First-principles data

| Formula | Space group | Method | Result |
|---|---|---|---|
| AsSe | P-3m1 | r2SCAN+rVV10 | n(As 4s) per atom summed over filled states 1.9; band center ε_4s − E_F of occupied As states -11.05 eV; n(As 4p) per atom summed over filled states 2.9; n(Se 4p) per atom summed over filled states 4.3; band center ε_4p − E_F of occupied Se states -3.74 eV |
| U2Ru3Be | R-3m | r2SCAN | nearest-neighbour bond length d(Ru–Be) 2.40 Å; nearest-neighbour bond length d(U–Ru) 2.70 Å |
| Sc4Ir7Si6 | Im-3m, No. 229 | r2SCAN | V_zz(Sc) 7.65 ×10²¹ V/m²; Sc-site field-gradient asymmetry parameter 0.00; Sc quadrupolar coupling magnitude 40.7 MHz; highest-frequency Sc NQR line 8.72 MHz; V_zz(Si) -0.08 ×10²¹ V/m²; Si-site field-gradient asymmetry parameter 0.00 |
| Cu2ZnSiSe3S | Cm, No. 8 | HSE06 | theoretical minimum direct band gap 1.78 eV; theoretical E_g (with SOC) 1.76 eV |
| YIrSn | Pnma, No. 62 | r2SCAN | interband imaginary permittivity ε″ at 3 eV 13; interband imaginary permittivity ε″ at 5 eV 9.3 |
| La2YHfP4 | P2/m, No. 10 | r2SCAN | volume 24 A^3/atom |
| CrZnAl2 | I4/mmm, No. 139 | r2SCAN | V_zz(Cr) 2.93 ×10²¹ V/m²; Cr-site field-gradient asymmetry parameter 0.98; Cr quadrupolar coupling magnitude 10.6 MHz; highest-frequency Cr NQR line 6.10 MHz; V_zz(Zn) 4.41 ×10²¹ V/m²; Zn-site field-gradient asymmetry parameter 0.29 |
| BaCmSi4N7 | P63mc, No. 186 | r2SCAN | E_f -1.4 eV atom⁻¹ |
| Hf3Ru4Zn | P4/mmm, No. 123 | r2SCAN | bulk modulus B_0 207 GPa |
| Li4RuO5 | C2/c, No. 15 | HSE06 | theoretical band gap E_g 2.7 eV |
| ScZrFe2Si2C | Cm, No. 8 | r2SCAN | bulk modulus B_0 129 GPa |
| CaLa2Rh4As3 | P-4m2, No. 115 | r2SCAN | intensity reflection coefficient at 450 nm 51 %; intensity reflection coefficient at 550 nm 51 %; intensity reflection coefficient at 633 nm 51 %; intensity reflection coefficient at 650 nm 49 % |